Calculated properties

Calculations on Tc_Si in beta-N4Si3 (P63/m) (spin magnetic moments of 3 and 2 μB in charge states -4 and -5, respectively) with DD-r2SCAN (remark: one charge is never the lowest (negative U); an unsure charge correction) yield a charge-state transition level (4-/5-) referenced to the VBM of 5.29 eV and a charge-state transition level (4-/5-) under the CBM of 1.66 eV.
Calculations on Mo_Al in w-AlN (spin magnetic moments of 1 and 2 μB in charge states +2 and +1, respectively) with r2SCAN (remark: this method missed its lab check) yield a charge-state transition level (2+/+) referenced to the VBM of 1.17 eV and a charge-state transition level (2+/+) under the CBM of 3.73 eV.
Calculations on Ta_Mg in ordered Mg0.125Zn0.875Se (F-43m) (ordered phase of the alloy) with r2SCAN with HSE06 band edges (remark: spin-orbit coupling matters here, and is left out; less sure for a partly filled d or f shell; the host's gap may be too narrow) yield a charge-state transition level (2+/+) referenced to the VBM of 1.00 eV and a charge-state transition level (2+/+) under the CBM of 1.50 eV.
Calculations on Bi substituting for Al in AlSb with DD-RSH-CAM (remark: spin-orbit coupling matters here, and is left out) yield a charge-state transition level (+/0) referenced to the VBM of 0.72 eV and a charge-state transition level (+/0) under the CBM of 1.07 eV.
Calculations on substitutional defect Os_Pt in an unsupported 1T-PtS2 sheet one monolayer thick with HSE06 (remark: such values missed their lab check) yield a charge-state transition level (+/0) referenced to the VBM of 0.39 eV, a charge-state transition level (+/0) under the CBM of 2.30 eV, a (+1/0) charge transition level relative to the vacuum level of -6.63 eV, a charge-state transition level (0/-) referenced to the VBM of 1.72 eV, a charge-state transition level (0/-) under the CBM of 0.97 eV and a (0/-1) charge transition level relative to the vacuum level of -5.30 eV.
With HSE06, we obtain for a nearest-neighbor Si_Hf–Ta_Hf pair in o-HfO2 (Pca21) (energetically preferred configuration in each charge state) (remark: its two charges lie on unlike sites or axes; not checked against measurements) a charge-state transition level (+/-) referenced to the VBM of 4.83 eV, a pressure dependence of the (+1/-1) level above E_V, d(E_T − E_V)/dP of 16 meV/GPa and a pressure coefficient of E_C − ε(+1/-1) of -7 meV/GPa.
Calculations on Re on Ga's site in CuAu-I ordered InGaAs2 (P-4m2) (net spin 1 μB at charge +1 and 0 μB at charge 0) with r2SCAN (remark: one charge would lose its carrier to a band; this method missed its lab check) yield a charge-state transition level (+/0) referenced to the VBM of 0.30 eV and a charge-state transition level (+/0) under the CBM of -0.01 eV.
With HSE06, we obtain for Sc_Ge in rutile GeO2 (P42/mnm) (spin magnetic moments of 1 and 0 μB in charge states 0 and -1, respectively) a charge-state transition level (0/-) referenced to the VBM of 0.25 eV and a charge-state transition level (0/-) under the CBM of 3.52 eV.
Calculations on Ge_Sb in ordered AlSb0.125As0.875 (F-43m) (ordered phase of the alloy) with DD-RSH-CAM (remark: may be too deep; this method missed its lab check) yield a charge-state transition level (0/-) referenced to the VBM of 0.44 eV and a charge-state transition level (0/-) under the CBM of 1.35 eV.
With r2SCAN, we obtain for an extra Ir atom in ordinary-density amorphous SiO2 built by bond switching (most stable site in each amorphous cell, cell-averaged) (remark: not checked against measurements; the glass is a bond-switching model) a charge-state transition level (2+/+) referenced to the VBM of 1.19 eV, a charge-state transition level (+/0) referenced to the VBM of 2.34 eV and a charge-state transition level (0/-) referenced to the VBM of 4.25 eV.
With dielectric-dependent range-separated hybrid r2SCAN, we obtain for Zr on Mo's site beside O on S's site in free-standing monolayer 2H-MoS2 (remark: such values missed their lab check) a charge-state transition level (-/2-) referenced to the VBM of 2.24 eV, a charge-state transition level (-/2-) under the CBM of 0.51 eV and a (-1/-2) charge transition level relative to the vacuum level of -4.42 eV.
Calculations on vanadium (V, which isn't a vacancy) on Y's site in cubic Y2O3 (Ia-3) (in its lowest form at each charge) with HSE06 (remark: its two charges lie on unlike sites or axes; not checked against measurements) yield a charge-state transition level (+/0) referenced to the VBM of 2.60 eV, a pressure dependence of the (+1/0) level above E_V, d(E_T − E_V)/dP of 13 meV/GPa and a pressure coefficient of E_C − ε(+1/0) of 16 meV/GPa.
With r2SCAN, we obtain for one N atom replacing one O atom in amorphous In-Ga-Zn oxide (In:Ga:Zn atomic ratio 2:3:1) (O site, first coordination shell in the undefected structure: 2 Ga (1.81, 1.87 Å) + 1 In (2.25 Å)) (remark: a learned potential made the glass; not checked against measurements, and a related check on crystals missed; one site in one model) a charge-state transition level (+/-) referenced to the VBM of 0.71 eV.
With HISS, we obtain for Ag_Al in alpha-Al2O3 (spin magnetic moments of 1 and 0 μB in charge states -1 and -2, respectively) (remark: this method missed its lab check) a charge-state transition level (-/2-) referenced to the VBM of 4.27 eV and a charge-state transition level (-/2-) under the CBM of 5.18 eV.
With DD-RSH-CAM, we obtain for H_As in ordered AlSb0.75As0.25 (P-43m) (ordered phase of the alloy) (remark: spin-orbit coupling matters here, and is left out; a charge may not be stable) a charge-state transition level (0/-) referenced to the VBM of 1.10 eV, a charge-state transition level (0/-) under the CBM of 0.37 eV, a charge-state transition level (-/2-) referenced to the VBM of 1.12 eV and a charge-state transition level (-/2-) under the CBM of 0.35 eV.
With rev-vdW-DF2, we obtain for substitutional defect Si_Se in an unsupported 1T-HfSe2 sheet one monolayer thick (remark: such values missed their lab check) a charge-state transition level (2+/+) referenced to the VBM of 0.16 eV, a charge-state transition level (2+/+) under the CBM of 0.41 eV, a (+2/+1) charge transition level relative to the vacuum level of -5.54 eV, a charge-state transition level (+/0) referenced to the VBM of 0.23 eV, a charge-state transition level (+/0) under the CBM of 0.34 eV and a (+1/0) charge transition level relative to the vacuum level of -5.46 eV.
With HSE06, we obtain for a nearest-neighbor Al_Si–Be_Si pair in 4H-CSi (P63mc) (energetically preferred configuration in each charge state) (remark: the spin is unsure; the pair may not be bound; its two charges lie on unlike sites or axes; not checked against measurements) a charge-state transition level (-/2-) referenced to the VBM of 0.94 eV, a pressure dependence of the (-1/-2) level above E_V, d(E_T − E_V)/dP of 3 meV/GPa and a pressure coefficient of E_C − ε(-1/-2) of 0 meV/GPa.
Calculations on a nearest-neighbor O_N–V_Ga pair in wurtzite GaN (P63mc) (spin magnetic moments of 2 and 1 μB in charge states 0 and -1, respectively) with r2SCAN (remark: the spin is unsure; this method missed its lab check) yield a charge-state transition level (0/-) referenced to the VBM of 0.98 eV and a charge-state transition level (0/-) under the CBM of 1.38 eV.
With DD-RSH-CAM, we obtain for Hf_Al in ordered In0.25Al0.75As (P-43m) (ordered phase of the alloy) (remark: spin-orbit coupling matters here, and is left out; less sure for a partly filled d or f shell; this method missed its lab check) a charge-state transition level (+/0) referenced to the VBM of 1.68 eV and a charge-state transition level (+/0) under the CBM of 0.58 eV.
With HSE06, we obtain for H_i in zinc-blende SeZn (spin magnetic moments of 1 and 0 μB in charge states 0 and -1, respectively) (remark: one charge is never the lowest (negative U)) a charge-state transition level (0/-) referenced to the VBM of 1.20 eV and a charge-state transition level (0/-) under the CBM of 1.22 eV.
Calculations on Ir on Al's site in Al2SbAs (P-4m2) (an ordered alloy) with G₀W₀@r2SCAN + r2SCAN+rVV10 relaxation energies (remark: spin-orbit coupling matters here, and is left out; less sure for a partly filled d or f shell; a charge may not be stable; not converged with the cell's size; not checked against measurements) yield a charge-state transition level (2+/+) referenced to the VBM of 0.06 eV and a charge-state transition level (0/-) referenced to the VBM of 1.31 eV.
Calculations on W_i in stibnite S3Sb2 with G₀W₀@r2SCAN + r2SCAN+rVV10 relaxation energies (remark: a lower state may be missing; spin-orbit coupling matters here, and is left out; less sure for a partly filled d or f shell; not converged with the cell's size; not checked against measurements) yield a charge-state transition level (0/-) referenced to the VBM of 1.55 eV and a charge-state transition level (-/4-) referenced to the VBM of 1.56 eV.
Calculations on Co_Ti in rutile O2Ti (P42/mnm) (net spin moment: 1 μB for charge 0, 2 μB for charge -1, metastable defect configuration for charge -1) with r2SCAN (remark: the same atoms are lower as another defect; a lower electronic state was found; depends on the cell's size; this method missed its lab check) yield a charge-state transition level (0/-) referenced to the VBM of 0.68 eV and a charge-state transition level (0/-) under the CBM of 1.54 eV.
Calculations on S on O's site in HfZrO4 (Pc) (on the O site with 2 Hf + 1 Zr neighbours at a mean 2.11 Å, net spin 1 μB at charge +3 and 0 μB at charge +2, in a metastable form at charge +3) with HSE06 (remark: one charge is never the lowest (negative U); the host itself traps this carrier about as well) yield a charge-state transition level (3+/2+) referenced to the VBM of 0.49 eV and a charge-state transition level (3+/2+) under the CBM of 5.13 eV.
Calculations on Bi on S's site in Ge4Se3S (P-1) (an ordered alloy) with HSE06 (remark: may be too deep; spin-orbit coupling matters here, and is left out; a less sure level; not checked against measurements) yield a charge-state transition level (+/0) referenced to the VBM of 0.21 eV and a charge-state transition level (+/0) under the CBM of 1.26 eV.
With DD-RSH-CAM + a hydrogenic model with r2SCAN's band mass, we obtain for Au_i in zinc-blende InSb (remark: an unsure finite-size correction; a lower state may be missing; spin-orbit coupling matters here, and is left out; less sure for a partly filled d or f shell; this method missed its lab check) a charge-state transition level (+/0) referenced to the VBM of 0.44 eV and a charge-state transition level (+/0) under the CBM of 0.00 eV.
With DD-r2SCAN, we obtain for a nearest-neighbor N_O–Li_i pair in α-quartz O2Si (net spin moment: 1 μB for charge -1, 0 μB for charge -2, metastable defect configuration for charge -1) (remark: one charge is never the lowest (negative U); the pair isn't bound at some charges) a charge-state transition level (-/2-) referenced to the VBM of 8.78 eV and a charge-state transition level (-/2-) under the CBM of 1.80 eV.
With G₀W₀@r2SCAN + r2SCAN relaxation energies, we obtain for P_Ga in luzonite Ga0.75Al0.25As (ordered phase of the alloy) (remark: a charge may not be stable; not converged with the cell's size; not checked against measurements) a charge-state transition level (0/-) referenced to the VBM of 1.76 eV.
Calculations on Ir_Li in ferroelectric LiNbO3 (R3c) with DD-RSH-CAM (remark: spin-orbit coupling matters here, and is left out; less sure for a partly filled d or f shell) yield a charge-state transition level (2+/2-) referenced to the VBM of 5.00 eV, a charge-state transition level (2+/2-) under the CBM of 1.20 eV, a charge-state transition level (2-/3-) referenced to the VBM of 5.38 eV, a charge-state transition level (2-/3-) under the CBM of 0.81 eV, a charge-state transition level (3-/4-) referenced to the VBM of 5.66 eV and a charge-state transition level (3-/4-) under the CBM of 0.53 eV.
With HSE06, we obtain for a nearest-neighbor Al_Mg–F_O pair in MgO (Fm-3m) (energetically preferred configuration in each charge state) (remark: the pair may not be bound; not checked against measurements) a charge-state transition level (2+/0) referenced to the VBM of 5.92 eV, a pressure dependence of the (+2/0) level above E_V, d(E_T − E_V)/dP of 28 meV/GPa and a pressure coefficient of E_C − ε(+2/0) of 36 meV/GPa.
With r2SCAN with HSE06 band edges, we obtain for Bi_Be in wurtzite BeO (remark: not converged with the cell's size; spin-orbit coupling matters here, and is left out; a charge may not be stable; an unsure finite-size correction; the host's gap may be too narrow) a charge-state transition level (4-/5-) referenced to the VBM of 9.28 eV and a charge-state transition level (4-/5-) under the CBM of 0.29 eV.
With DD-r2SCAN, we obtain for a nearest-neighbor Pt_Si–Se_Si pair in diamond cubic Si (energetically preferred configuration in each charge state) a charge-state transition level (2+/+) referenced to the VBM of 0.27 eV, a pressure dependence of the (+2/+1) level above E_V, d(E_T − E_V)/dP of -1 meV/GPa and a pressure coefficient of E_C − ε(+2/+1) of -16 meV/GPa.